DFT results

According to HSE06-D3(BJ)//r²SCAN+rVV10, the reaction CH3* + H* → CH4(g) (recombinative desorption) at neighbouring atoms of two dimers in one row (Si-CH3 and Ge-H) on otherwise H-terminated Si(001)-(2×1) (2.36 nm² slab cell) (remark: not checked against measurements; a state with two lone dangling bonds may have a lower, spin-polarized form) has a reaction energy to the separated products of 1.82 eV, a reaction energy, final state = products on the surface before desorption of 1.69 eV and an energy of desorption of the gaseous product of 0.14 eV.
At the RPBE//rev-vdW-DF2 level, the splitting of surface-bound Mo(NH2)I3 into surface-bound Mo(NH2)I2 and one iodine adatom on the (001) face of beta-Mo2N terminated by molybdenum and nitrogen (remark: this method puts whole depositions too far uphill; the program warned about an electronic state; close to its periodic image, so may depend on the cell's size) shows a ΔrE for separately adsorbed species of -0.51 eV.
At the r²SCAN+rVV10 level, the reaction Si-Si + H2O → Si-OH + H-Si of one molecule with one Si-Si bond in amorphous Si:H at 10 at.% H concentration (cell composition H12Si108) (at one 2.45 Å bond picked for a low transition state, with the attacked Si bonded to 1 H and 3 Si, and the leaving Si to 4 Si at angles of 109°, 119° and 122° to the bond) (remark: this method missed its lab check on reaction energies; a learned potential made the glass; some cells of the glass have a lower form; includes a settling of the glass itself) shows an E(product) − E(empty glass) − E(free molecule) of -2.00 eV.
At the RPBE//rev-vdW-DF2 level, the reaction CH2NH2* → CH2* + NH2* on Ru(10-15) (remark: not checked against measurements) shows a ΔrE for separately adsorbed species of -0.54 eV.